DFT results

## orthorhombic AlRuSc (Pnma)
r2SCAN results
volume per atom: 16.8 Å^3/atom

## Ni2FeSnO6 (R3)
r2SCAN+U results
volume per atom: 10.3 Å^3/atom

## tetragonal Mg4Sb2O (I4/mmm)
r2SCAN results
volume per atom: 19.2 Å^3/atom

## Ta2Rh3Pt3 (Pmmm)
r2SCAN results
volume per atom: 15.0 Å^3/atom

## SrNi2Ti2O7 (Fmm2)
r2SCAN+U results
volume per atom: 11.0 Å^3/atom

## monoclinic MnY2Ge2 (C2/m)
r2SCAN results
volume per atom: 21.1 Å^3/atom

## Cu2BS3 (Cmc21)
r2SCAN results
volume per atom: 15.2 Å^3/atom

## monoclinic V3AlNa4O8 (C2/m)
r2SCAN+U results
volume per atom: 10.2 Å^3/atom

## La2ScPd9 (P4/mmm)
r2SCAN results
volume per atom: 17.6 Å^3/atom

## Y3In2Ga3O12 (Ia-3d)
r2SCAN results
volume per atom: 12.5 Å^3/atom

## UAl3C3 (P63/mmc)
r2SCAN results
volume per atom: 12.5 Å^3/atom

## trigonal PtIr2 (P-3m1)
r2SCAN results
volume per atom: 14.6 Å^3/atom